DFT results

Within r2SCAN meta-GGA, intermetallic Y<sub>4</sub>ZrPd<sub>15</sub> (P4/mmm, No. 123) is found to have a real dielectric function ε<sub>1</sub>(633 nm) of 23 and an imaginary dielectric function ε<sub>2</sub>(633 nm) of 21.
Within r2SCAN meta-GGA, intermetallic MgRh<sub>4</sub>Zn<sub>2</sub>Al (P4/mmm, No. 123) is found to have a real dielectric function ε<sub>1</sub>(633 nm) of -1.6 and an imaginary dielectric function ε<sub>2</sub>(633 nm) of 13.
Within r2SCAN meta-GGA, intermetallic Mg<sub>3</sub>Pd (P6<sub>3</sub>cm, No. 185) is found to have a real dielectric function ε<sub>1</sub>(633 nm) of -14 and an imaginary dielectric function ε<sub>2</sub>(633 nm) of 12.
Within r2SCAN+rVV10, SnTe<sub>2</sub>Se (Cmcm, No. 63) is found to have a real dielectric function ε<sub>1</sub>(633 nm) of 0.36 and an imaginary dielectric function ε<sub>2</sub>(633 nm) of 19.